1. P42/nmc tetragonal HfO2, Sc on 6.25% of cation sites, compensating O vacancies on 1.56% of O sites, film constrained in plane to the (001) net of the polar phase, biaxially strained by -2%, own lowest-energy orientation, alloy modeled by one Hf30Sc2O63 SQS: r²SCAN+rVV10 average first-shell bond length of Sc 2.157 Å